Computed values

A Ca–In defect pair (Ca(Ga)–In(Ga)) in wurtzite gallium nitride (P6_3mc) (charge +1, spin 1, about Cs symmetry, nucleus: Ga with 4 N at 1.93 to 1.95 Å, 4.67 Å from the atom with the most spin, mean of 2 alike) was studied in r²SCAN on HSE06 geometries (remark: the isotropic part lacks core polarization; in a test radical the isotropic part was over 25% off the all-electron value), where its ⁶⁹Ga isotropic hyperfine coupling equals -8.94 MHz and its anisotropic part (A∥ − a_iso)/2 of the ⁶⁹Ga hyperfine interaction equals 1.31 MHz.